Formula  Space group  Theory  Result
HfZrN  Cmmm  SevenNet-l3i5 (machine-learned potential)  arithmetic mean of the Voigt and Reuss shear moduli 56.15 GPa; aggregate Young's modulus Y (VRH) 151.9 GPa
cubic SrSnO3  Pm-3m  DFT-PBEsol  arithmetic mean of the Voigt and Reuss shear moduli 94.00 GPa; aggregate Young's modulus Y (VRH) 235.0 GPa; elastic stiffness constant C$_{11}$ 306.7 GPa; elastic stiffness constant C$_{12}$ 81.81 GPa; elastic stiffness constant C$_{44}$ 83.37 GPa